{"formula": "orthorhombic Rb₂Li₁₄Pb₃O₁₄", "sg": "Immm", "xc": "r²SCAN", "vibrational Helmholtz free energy at 50 K [meV atom⁻¹]": 67, "vibrational Helmholtz free energy at 100 K [meV atom⁻¹]": 66, "vibrational Helmholtz free energy at 200 K [meV atom⁻¹]": 57, "vibrational Helmholtz free energy at 298 K [meV atom⁻¹]": 41, "vibrational Helmholtz free energy at 600 K [meV atom⁻¹]": -42, "vibrational Helmholtz free energy at 1000 K [meV atom⁻¹]": -209}
{"formula": "triclinic IrP₃O₉", "sg": "P1̄", "xc": "r²SCAN", "vibrational Helmholtz free energy at 50 K [meV atom⁻¹]": 101, "vibrational Helmholtz free energy at 100 K [meV atom⁻¹]": 100, "vibrational Helmholtz free energy at 200 K [meV atom⁻¹]": 93, "vibrational Helmholtz free energy at 298 K [meV atom⁻¹]": 80, "vibrational Helmholtz free energy at 600 K [meV atom⁻¹]": 13, "vibrational Helmholtz free energy at 1000 K [meV atom⁻¹]": -127}
{"formula": "triclinic AgMg(CO₃)₂", "sg": "P1̄", "xc": "r²SCAN", "vibrational Helmholtz free energy at 50 K [meV atom⁻¹]": 103, "vibrational Helmholtz free energy at 100 K [meV atom⁻¹]": 102, "vibrational Helmholtz free energy at 200 K [meV atom⁻¹]": 94, "vibrational Helmholtz free energy at 298 K [meV atom⁻¹]": 81, "vibrational Helmholtz free energy at 600 K [meV atom⁻¹]": 9, "vibrational Helmholtz free energy at 1000 K [meV atom⁻¹]": -136}
{"formula": "monoclinic SrFe₃O(PO₄)₃", "sg": "P2₁/m", "xc": "r2SCAN+U", "vibrational Helmholtz free energy at 50 K [meV atom⁻¹]": 87, "vibrational Helmholtz free energy at 100 K [meV atom⁻¹]": 85, "vibrational Helmholtz free energy at 200 K [meV atom⁻¹]": 77, "vibrational Helmholtz free energy at 298 K [meV atom⁻¹]": 63, "vibrational Helmholtz free energy at 600 K [meV atom⁻¹]": -14, "vibrational Helmholtz free energy at 1000 K [meV atom⁻¹]": -167}
{"formula": "orthorhombic K₄BaV₂S₈", "sg": "Ibam", "xc": "r2SCAN+rVV10", "vibrational Helmholtz free energy at 50 K [meV atom⁻¹]": 34, "vibrational Helmholtz free energy at 100 K [meV atom⁻¹]": 29, "vibrational Helmholtz free energy at 200 K [meV atom⁻¹]": 8, "vibrational Helmholtz free energy at 298 K [meV atom⁻¹]": -23, "vibrational Helmholtz free energy at 600 K [meV atom⁻¹]": -162, "vibrational Helmholtz free energy at 1000 K [meV atom⁻¹]": -404}
{"formula": "cubic K₃SbO₃", "sg": "P2₁3", "xc": "r²SCAN", "vibrational Helmholtz free energy at 50 K [meV atom⁻¹]": 41, "vibrational Helmholtz free energy at 100 K [meV atom⁻¹]": 37, "vibrational Helmholtz free energy at 200 K [meV atom⁻¹]": 19, "vibrational Helmholtz free energy at 298 K [meV atom⁻¹]": -10, "vibrational Helmholtz free energy at 600 K [meV atom⁻¹]": -137, "vibrational Helmholtz free energy at 1000 K [meV atom⁻¹]": -364}
{"formula": "tetragonal CaYbH₂Cl₂", "sg": "P4mm", "xc": "r²SCAN", "vibrational Helmholtz free energy at 50 K [meV atom⁻¹]": 78, "vibrational Helmholtz free energy at 100 K [meV atom⁻¹]": 75, "vibrational Helmholtz free energy at 200 K [meV atom⁻¹]": 61, "vibrational Helmholtz free energy at 298 K [meV atom⁻¹]": 39, "vibrational Helmholtz free energy at 600 K [meV atom⁻¹]": -61, "vibrational Helmholtz free energy at 1000 K [meV atom⁻¹]": -245}
{"formula": "hexagonal Sc₂O₂Se", "sg": "P6₃/mmc", "xc": "r²SCAN", "vibrational Helmholtz free energy at 50 K [meV atom⁻¹]": 57, "vibrational Helmholtz free energy at 100 K [meV atom⁻¹]": 55, "vibrational Helmholtz free energy at 200 K [meV atom⁻¹]": 46, "vibrational Helmholtz free energy at 298 K [meV atom⁻¹]": 29, "vibrational Helmholtz free energy at 600 K [meV atom⁻¹]": -62, "vibrational Helmholtz free energy at 1000 K [meV atom⁻¹]": -240}
{"formula": "rhombohedral Sr₆CaHf(BO₃)₆", "sg": "R3̄", "xc": "r²SCAN", "vibrational Helmholtz free energy at 50 K [meV atom⁻¹]": 86, "vibrational Helmholtz free energy at 100 K [meV atom⁻¹]": 85, "vibrational Helmholtz free energy at 200 K [meV atom⁻¹]": 75, "vibrational Helmholtz free energy at 298 K [meV atom⁻¹]": 58, "vibrational Helmholtz free energy at 600 K [meV atom⁻¹]": -26, "vibrational Helmholtz free energy at 1000 K [meV atom⁻¹]": -190}
{"formula": "Cr2SeS3", "sg": "P3m1", "xc": "r2SCAN+rVV10", "vibrational Helmholtz free energy at 50 K [meV atom⁻¹]": 48, "vibrational Helmholtz free energy at 100 K [meV atom⁻¹]": 46, "vibrational Helmholtz free energy at 200 K [meV atom⁻¹]": 34, "vibrational Helmholtz free energy at 298 K [meV atom⁻¹]": 14, "vibrational Helmholtz free energy at 600 K [meV atom⁻¹]": -89, "vibrational Helmholtz free energy at 1000 K [meV atom⁻¹]": -283}
{"formula": "monoclinic Ga₂CrMoO₆", "sg": "C2/c", "xc": "r2SCAN+U", "vibrational Helmholtz free energy at 50 K [meV atom⁻¹]": 74, "vibrational Helmholtz free energy at 100 K [meV atom⁻¹]": 73, "vibrational Helmholtz free energy at 200 K [meV atom⁻¹]": 65, "vibrational Helmholtz free energy at 298 K [meV atom⁻¹]": 52, "vibrational Helmholtz free energy at 600 K [meV atom⁻¹]": -25, "vibrational Helmholtz free energy at 1000 K [meV atom⁻¹]": -182}
{"formula": "orthorhombic Co₂O₃", "sg": "Pbca", "xc": "r2SCAN+U", "vibrational Helmholtz free energy at 50 K [meV atom⁻¹]": 91, "vibrational Helmholtz free energy at 100 K [meV atom⁻¹]": 90, "vibrational Helmholtz free energy at 200 K [meV atom⁻¹]": 87, "vibrational Helmholtz free energy at 298 K [meV atom⁻¹]": 78, "vibrational Helmholtz free energy at 600 K [meV atom⁻¹]": 21, "vibrational Helmholtz free energy at 1000 K [meV atom⁻¹]": -107}
{"formula": "monoclinic K₃BS₃", "sg": "P2₁/c", "xc": "r2SCAN+rVV10", "vibrational Helmholtz free energy at 50 K [meV atom⁻¹]": 42, "vibrational Helmholtz free energy at 100 K [meV atom⁻¹]": 37, "vibrational Helmholtz free energy at 200 K [meV atom⁻¹]": 18, "vibrational Helmholtz free energy at 298 K [meV atom⁻¹]": -12, "vibrational Helmholtz free energy at 600 K [meV atom⁻¹]": -143, "vibrational Helmholtz free energy at 1000 K [meV atom⁻¹]": -375}
{"formula": "cubic CeN", "sg": "Fm3̄m", "xc": "r²SCAN", "vibrational Helmholtz free energy at 50 K [meV atom⁻¹]": 39, "vibrational Helmholtz free energy at 100 K [meV atom⁻¹]": 37, "vibrational Helmholtz free energy at 200 K [meV atom⁻¹]": 23, "vibrational Helmholtz free energy at 298 K [meV atom⁻¹]": -2, "vibrational Helmholtz free energy at 600 K [meV atom⁻¹]": -118, "vibrational Helmholtz free energy at 1000 K [meV atom⁻¹]": -330}
{"formula": "SbSBr", "sg": "Pnma", "xc": "r2SCAN+rVV10", "vibrational Helmholtz free energy at 50 K [meV atom⁻¹]": 26, "vibrational Helmholtz free energy at 100 K [meV atom⁻¹]": 19, "vibrational Helmholtz free energy at 200 K [meV atom⁻¹]": -6, "vibrational Helmholtz free energy at 298 K [meV atom⁻¹]": -43, "vibrational Helmholtz free energy at 600 K [meV atom⁻¹]": -198, "vibrational Helmholtz free energy at 1000 K [meV atom⁻¹]": -463}
{"formula": "Ga2TeSeS", "sg": "Cc", "xc": "r2SCAN+rVV10", "vibrational Helmholtz free energy at 50 K [meV atom⁻¹]": 30, "vibrational Helmholtz free energy at 100 K [meV atom⁻¹]": 25, "vibrational Helmholtz free energy at 200 K [meV atom⁻¹]": 4, "vibrational Helmholtz free energy at 298 K [meV atom⁻¹]": -29, "vibrational Helmholtz free energy at 600 K [meV atom⁻¹]": -171, "vibrational Helmholtz free energy at 1000 K [meV atom⁻¹]": -418}
{"formula": "MgGeF6", "sg": "R-3", "xc": "r²SCAN", "vibrational Helmholtz free energy at 50 K [meV atom⁻¹]": 63, "vibrational Helmholtz free energy at 100 K [meV atom⁻¹]": 61, "vibrational Helmholtz free energy at 200 K [meV atom⁻¹]": 52, "vibrational Helmholtz free energy at 298 K [meV atom⁻¹]": 35, "vibrational Helmholtz free energy at 600 K [meV atom⁻¹]": -53, "vibrational Helmholtz free energy at 1000 K [meV atom⁻¹]": -226}
{"formula": "cubic Nb₃Rh", "sg": "Pm3̄n", "xc": "r²SCAN", "vibrational Helmholtz free energy at 50 K [meV atom⁻¹]": 30, "vibrational Helmholtz free energy at 100 K [meV atom⁻¹]": 27, "vibrational Helmholtz free energy at 200 K [meV atom⁻¹]": 9, "vibrational Helmholtz free energy at 298 K [meV atom⁻¹]": -20, "vibrational Helmholtz free energy at 600 K [meV atom⁻¹]": -151, "vibrational Helmholtz free energy at 1000 K [meV atom⁻¹]": -385}
{"formula": "monoclinic Mg₂MoO₄(SeO₃)", "sg": "P2₁", "xc": "r²SCAN", "vibrational Helmholtz free energy at 50 K [meV atom⁻¹]": 72, "vibrational Helmholtz free energy at 100 K [meV atom⁻¹]": 71, "vibrational Helmholtz free energy at 200 K [meV atom⁻¹]": 61, "vibrational Helmholtz free energy at 298 K [meV atom⁻¹]": 44, "vibrational Helmholtz free energy at 600 K [meV atom⁻¹]": -43, "vibrational Helmholtz free energy at 1000 K [meV atom⁻¹]": -211}
{"formula": "BaLaAlO4", "sg": "P212121", "xc": "r²SCAN", "vibrational Helmholtz free energy at 50 K [meV atom⁻¹]": 60, "vibrational Helmholtz free energy at 100 K [meV atom⁻¹]": 57, "vibrational Helmholtz free energy at 200 K [meV atom⁻¹]": 45, "vibrational Helmholtz free energy at 298 K [meV atom⁻¹]": 25, "vibrational Helmholtz free energy at 600 K [meV atom⁻¹]": -75, "vibrational Helmholtz free energy at 1000 K [meV atom⁻¹]": -263}
{"formula": "tetragonal Na₅Y₄Si₄O₁₆F", "sg": "I4̄", "xc": "r²SCAN", "vibrational Helmholtz free energy at 50 K [meV atom⁻¹]": 73, "vibrational Helmholtz free energy at 100 K [meV atom⁻¹]": 71, "vibrational Helmholtz free energy at 200 K [meV atom⁻¹]": 62, "vibrational Helmholtz free energy at 298 K [meV atom⁻¹]": 46, "vibrational Helmholtz free energy at 600 K [meV atom⁻¹]": -39, "vibrational Helmholtz free energy at 1000 K [meV atom⁻¹]": -207}
{"formula": "tetragonal MgCd₄Se₅", "sg": "I4̄", "xc": "r2SCAN+rVV10", "vibrational Helmholtz free energy at 50 K [meV atom⁻¹]": 24, "vibrational Helmholtz free energy at 100 K [meV atom⁻¹]": 18, "vibrational Helmholtz free energy at 200 K [meV atom⁻¹]": -8, "vibrational Helmholtz free energy at 298 K [meV atom⁻¹]": -46, "vibrational Helmholtz free energy at 600 K [meV atom⁻¹]": -203, "vibrational Helmholtz free energy at 1000 K [meV atom⁻¹]": -471}
{"formula": "monoclinic Na₅Hf₂F₁₃", "sg": "C2/m", "xc": "r²SCAN", "vibrational Helmholtz free energy at 50 K [meV atom⁻¹]": 47, "vibrational Helmholtz free energy at 100 K [meV atom⁻¹]": 45, "vibrational Helmholtz free energy at 200 K [meV atom⁻¹]": 32, "vibrational Helmholtz free energy at 298 K [meV atom⁻¹]": 9, "vibrational Helmholtz free energy at 600 K [meV atom⁻¹]": -99, "vibrational Helmholtz free energy at 1000 K [meV atom⁻¹]": -300}
{"formula": "rock-salt SrSe", "xc": "r2SCAN+rVV10", "vibrational Helmholtz free energy at 50 K [meV atom⁻¹]": 22, "vibrational Helmholtz free energy at 100 K [meV atom⁻¹]": 16, "vibrational Helmholtz free energy at 200 K [meV atom⁻¹]": -8, "vibrational Helmholtz free energy at 298 K [meV atom⁻¹]": -45, "vibrational Helmholtz free energy at 600 K [meV atom⁻¹]": -200, "vibrational Helmholtz free energy at 1000 K [meV atom⁻¹]": -466}